| crystal | system | method | remark | solute contribution to the specific grain boundary resistance [fΩ m²] | specific resistance (resistance × area) [fΩ m²] | mean electron reflection probability [%] | Landauer–Büttiker conductance per unit area [×10¹⁵ S/m²] |
|---|---|---|---|---|---|---|---|
| Ti at the Σ3 (111)[1-10] STGB in bcc W | solute in place of W, solute density per area 1.44 nm⁻² | PBEsol + Landauer transport | the same calculation in r2SCAN missed its lab check on pure metals' clean boundaries; the solute hardly binds there; the solute's site lies off the boundary plane; the functionals differ widely on the added resistance; may not be converged | -0.090 | 1.32 | 55.1 | 0.4171 |
| Ta at the Σ3 (112)[1-10] symmetric tilt grain boundary in fcc Ir | substituting for Ir, 2.76 solute atoms per nm² | PBEsol + Landauer transport | the same calculation in r2SCAN missed its lab check on pure metals' clean boundaries; the solute hardly binds there; the solute's site lies off the boundary plane; may not be converged | 0.125 | 0.688 | 58.1 | 0.8444 |
| fcc Cu Σ27 (115)[1-10] STGB with Ru | solute in place of Cu, solute density per area 3.01 nm⁻² | PBEsol + Landauer transport | the same calculation in r2SCAN missed its lab check on pure metals' clean boundaries; may depend on the cell's size; may not be converged | 0.191 | 0.312 | 26.1 | 0.8365 |
| Si substituting for Cu at the Σ5 (310)[001] symmetric tilt grain boundary in θ-CuAl2 | solute concentration per unit boundary area: 2.2 nm⁻² | PBEsol + Landauer transport | the same calculation in r2SCAN missed its lab check on pure metals' clean boundaries; may include another fault beside the boundary; the solute hardly binds there; the solute's site lies off the boundary plane; may not be converged | 0.123 | 0.570 | 35.3 | 0.6190 |
| F-decorated Σ9 (114)[1-10] symmetric tilt grain boundary in fcc Rh | solute in place of Rh, solute density per area 3.26 nm⁻² | LAK + Landauer transport | the same calculation in r2SCAN missed its lab check on pure metals' clean boundaries; the solute changed the boundary's structure; may not be converged | 0.098 | 0.498 | 54.3 | 1.092 |
| substitutional Ag (Si site) at the (011) twin boundary of NiSi in the MnP structure | solute concentration per unit boundary area: 3.01 nm⁻² | PBEsol + Landauer transport | the same calculation in r2SCAN missed its lab check on pure metals' clean boundaries; the solute hardly binds there; the solute's site lies off the boundary plane; may not be converged | 0.7 | 2.48 | 58.6 | 0.2363 |
| Ti substituting for Ni at the Σ5 (210)[001] symmetric tilt grain boundary in CsCl-type NiAl | 1.36 solute atoms per nm² | r2SCAN + Landauer transport | this method missed its lab check on pure metals' clean boundaries; may not be converged | 0.349 | 1.17 | 54.3 | 0.4654 |
| Ag in bcc Mo (at the Σ13 (431)[-111] STGB) | solute in place of Mo, solute density per area 3.95 nm⁻² | PBEsol + Landauer transport | the same calculation in r2SCAN missed its lab check on pure metals' clean boundaries; may not be converged | 0.12 | 0.890 | 52.2 | 0.5861 |